DFT results

1. HfN₂Ti in P-6m2, #187, +2% uniaxial strain along [1-100]: DFT-PBEsol average Poisson strain -0.390 %
2. MgZnSe2 in R3m, +3% uniaxial strain along [0001]: DFT-PBEsol average Poisson strain -0.794 %
3. NbO₆RuSr₂ in P4/mmm, #123, +1% uniaxial strain along [001]: DFT-PBEsol average Poisson strain -0.260 %
4. MoSi2-type AlCr₂, +1% uniaxial strain along [110]: DFT-PBE average Poisson strain -0.230 %
5. Al₂GaInN₄ in P3m1, #156, -1% uniaxial strain along [1-100]: DFT-PBEsol average Poisson strain 0.256 %
6. 27R-CSi, -0.8% uniaxial strain along [1-100]: DFT-PBEsol average Poisson strain 0.123 %
7. 18R-SZn in R3m, #160, -1% uniaxial strain along [0001]: DFT-PBEsol average Poisson strain 0.256 %
8. N₂NbTi in P4/mmm, #123, -0.8% uniaxial strain along [001]: DFT-PBEsol average Poisson strain 0.152 %
9. HfZr2N3 in P-3m1, +2.25% uniaxial strain along [0001]: DFT-PBE average Poisson strain -0.649 %
10. Ga₅In₂P₇ in R3m, #160, +1.5% uniaxial strain along [1-100]: DFT-PBEsol average Poisson strain -0.354 %
11. Ga2InN3 in R3, +0.8% uniaxial strain along [0001]: DFT-r2SCAN average Poisson strain -0.181 %
12. ε-NTa in P-62m, #189, -0.8% uniaxial strain along [0001]: DFT-PBEsol average Poisson strain 0.178 %